DFT results

PBEsol predicts that SrCa₃S₄ (R-3m) has a directionally averaged hole effective mass (harmonic mean) of 0.480 m0, a G_H of 39.60 GPa, an aggregate Young's modulus Y (VRH) of 97.15 GPa, an elastic stiffness coefficient c11 of 108.7 GPa and an elastic stiffness coefficient c12 of 30.51 GPa.

r2SCAN-L predicts that YSc₄InN₆ (P-3m1) has a directionally averaged hole effective mass (harmonic mean) of 0.429 m0.

TM predicts that TlPS₂Se₂ (C2) has a directionally averaged hole effective mass (harmonic mean) of 0.576 m0.

PBEsol gives Ca₂MgTe₃ (P-3m1) a directionally averaged hole effective mass (harmonic mean) of 0.330 m0, a G_H of 25.84 GPa, an aggregate Young's modulus Y (VRH) of 64.68 GPa, an elastic stiffness coefficient c11 of 75.09 GPa and an elastic stiffness coefficient c12 of 25.35 GPa.

r²SCAN predicts that Rb₂CaCl₂Br₂ (I4/mmm) (remark: doubtful) has a directionally averaged hole effective mass (harmonic mean) of 2.286 m0.

LDA gives Na4Cu2PSb (Amm2) a directionally averaged hole effective mass (harmonic mean) of 0.459 m0.

SOGGA gives In₂BiSbS₆ (Pmn2₁) (remark: doubtful) a directionally averaged hole effective mass (harmonic mean) of 0.852 m0.

mBEEF gives AgAuIn₂Te₄ (Fmm2) a directionally averaged hole effective mass (harmonic mean) of 0.628 m0.

r2SCAN+D3(BJ) gives Sn₄S₅Se₃ (Pm) a directionally averaged hole effective mass (harmonic mean) of 0.640 m0.

r²SCAN gives AgGaSnS₄ (I-4) a directionally averaged hole effective mass (harmonic mean) of 1.801 m0.

SOGGA11 gives ScInTe₃ (Cmc2₁) a directionally averaged hole effective mass (harmonic mean) of 0.379 m0.

optB88-vdW gives HfZr₂S₄Se₂ (P-3m1) a directionally averaged hole effective mass (harmonic mean) of 0.311 m0, a G_H of 26.04 GPa, an aggregate Young's modulus Y (VRH) of 63.95 GPa, an elastic stiffness coefficient c11 of 134.3 GPa and an elastic stiffness coefficient c12 of 27.75 GPa.

r²SCAN gives K₂Bi₂O₅ (P1) (remark: doubtful) a directionally averaged hole effective mass (harmonic mean) of 3.789 m0.

PBEsol predicts that TiSiC₂ (Pmn2₁) (remark: doubtful) has a directionally averaged hole effective mass (harmonic mean) of 1.014 m0.

mBEEF gives HgBe₄Se₂Te₃ (R3m) a directionally averaged hole effective mass (harmonic mean) of 0.335 m0.

PBEsol gives KSrHgAs (F-43m) a directionally averaged hole effective mass (harmonic mean) of 0.297 m0, a G_H of 20.91 GPa, an aggregate Young's modulus Y (VRH) of 51.53 GPa, an elastic stiffness coefficient c11 of 58.55 GPa and an elastic stiffness coefficient c12 of 18.80 GPa.